{"compound": "α-cristobalite SiO2(101) with 4.9 single silanols per nm²", "system": "band of the O-H stretch of hydrogen-bonded OH bonded to Si (one mode per cell) at the reacting site after the step Zr-O-H* + Hf(NMe2)4 → Zr-O-Hf(NMe2)3* + HNMe2 (earlier: ZrCl4 binds at O-H and loses Cl as HCl, then H2O replaces the grafted group's Cl with OH, releasing HCl (three times)), 1.6 nm² cell", "method": "rev-vdW-DF2", "remark": "the product may have lower forms", "average interatomic distance in the bonds that stretch [Å]": 1.076}
{"compound": "amorphous Ga-Zn-O with Ga:Zn = 1:2", "system": "O atom (bonded to 1 Ga and 2 Zn; 3.75 Å from the defect) at an O vacancy (charge +2; the missing O was bonded to 4 Zn; nearest metals Zn at 2.4 Å, Zn at 2.5 Å, Zn at 2.7 Å, Zn at 2.8 Å and Zn at 3.2 Å)", "method": "r2SCAN", "remark": "such values missed their lab check; a learned potential made the glass", "electric quadrupole coupling constant C_Q of the O-17 nucleus [MHz]": 5.24, "η (EFG)": 0.33}
{"compound": "amorphous Ta2O5 with 4.7 OH per nm²", "system": "surface O atom (bonded to H and Ta, and to Mo of the adsorbate; 1.9 Å below the adsorbate-free surface's top heavy atom) beside intact adsorbed MoO2Cl2, coverage 0.79 per nm²", "method": "r2SCAN ΔSCF on r2SCAN+rVV10 geometries", "remark": "its lab check passed, but had no case like this; one small patch, and a learned potential made the glass; the surface is metastable, as it has a lower form", "O 1s binding energy (referenced to the vacuum level of the adsorbate-free surface, calibrated to one measured line) [eV]": 536.97, "E_B(O 1s) − E_B(substrate O 1s) [eV]": 1.74, "initial-state term of ΔE_B(O 1s) relative to the substrate line [eV]": 0.91, "relaxation contribution to the O 1s chemical shift with respect to the substrate peak [eV]": 0.83}
{"compound": "(001) face of silicon (2×1 structure, rest of the surface covered with H)", "system": "band of the Si-H stretch of SiH bonded to three Si (one mode per cell) at the reacting site after the step H2O(g) → OH* + H* (at the two atoms of one dimer (bare Si and bare Ge)), lateral cell size 2.4 nm²", "method": "rev-vdW-DF2", "remark": "the product may have lower forms", "average interatomic distance in the bonds that stretch [Å]": 1.509}